HSE predicts that a (010) slab of ScSbTe in No. 62 (8.1 Å thick) (remark: doubtful: it includes the strain energy of another functional's geometry) has a surface energy σ of 0.72 J m-2.
vdW-DF-cx predicts that a (100) slab of ordered Sn0.4Si0.2Ge0.4 in No. 12 (9.4 Å thick) (remark: doubtful: it includes the strain energy of another functional's geometry) has a surface energy σ of 0.76 J m-2.
HSE predicts that a (100) slab of Ti2TaSi3 in No. 10 (11.2 Å thick) (remark: doubtful: it includes the strain energy of another functional's geometry) has a surface energy σ of 1.89 J m-2.
GAM gives a (10-11) slab of In2Mg7 in No. 162 (8.1 Å thick) a surface energy σ of 0.95 J m-2.
MACE-MPA-0 (machine-learned potential) predicts that a (100) slab of TaNiO4 in No. 109 (9.8 Å thick) has a surface energy σ of 0.66 J m-2.
r²SCAN gives the (11-20) surface of CsScS2 in P63/mmc (7.7 Å film) a surface energy σ of 0.39 J m-2.
LDA gives the (111) surface of Ni2Si in Fm-3m (15.2 Å film) (remark: doubtful: it includes the strain energy of another functional's geometry) a surface energy σ of 1.70 J m-2.
AM05 predicts that a (010) slab of GaMg2Ge in No. 11 (4.0 Å thick) (remark: doubtful: it includes the strain energy of another functional's geometry) has a surface energy σ of 0.74 J m-2.
HISS gives the (110) surface of CoPtNi3 in I4mm (7.3 Å film) (remark: doubtful: it includes the strain energy of another functional's geometry) a surface energy σ of 0.75 J m-2.
HSE gives the (010) surface of Ag2MnCr2S6 in C2/m (15.4 Å film) a surface energy σ of 0.61 J m-2.
EAM (force field) predicts that a (110) slab of AgNiCo2 in No. 99 (5.5 Å thick) has a surface energy σ of 1.51 J m-2.
r²SCAN gives the (010) surface of CaMg5Pt6 in Cmmm (6.4 Å film) a surface energy σ of 1.55 J m-2.